DFT results

A C atom (bonded to 3 Si at 2.00 to 2.01 Å; 0.0 Å from the defect's centre; 0.3 Å into the amorphous SiO2 from the interface at the Si face (0001) of 4H-SiC) at a C dangling bond (backed by three Si, a C adatom on the hollow site) (charge +1; 0.3 Å into the amorphous SiO2 from the interface at the Si face (0001) of 4H-SiC) in a stack of model 3 of SiO<sub>2</sub> on polar 4H-SiC surfaces was studied in HSE06 (remark: one small model of the interface), where its q<sub>IAO</sub>(C) in the ground state equals -0.42 e.